kinetic Monte Carlo on the mean of r2SCAN and BEEF-vdW gives O-covered Zr(0001) prepared by dosing 30 L of O$_{2}$ at 300 K (remark: a bulk oxide is more stable) an oxygen coverage of 0.89 ML.
HSE06 predicts that Si hopping along Si³⁺-NH(for O)-Si⁴⁺ at a Si(110)/SiO2 interface, model D (across 3: Si-O-Si 125°) at +2.0% strain has an energy change in the hop of 0.613 eV and a migration barrier of 1.76 eV.
PET-MAD (a learned potential) predicts that the ruthenium (10$\bar{1}$5) grain boundary co-doped with oxygen (interstitial site 2), sulfur (loose substitutional site) and carbon (tight substitutional site) has a segregation energy per defect of -0.797 eV, a boundary energy of 0.52 J/m² and an excess volume of 1.04 Å.
PET-MAD (a learned potential) gives a Σ = 9 (221) grain boundary in Cu with solute S in interstitial void 1 a segregation energy per defect of -0.0872 eV and an excess volume of 0.979 Å.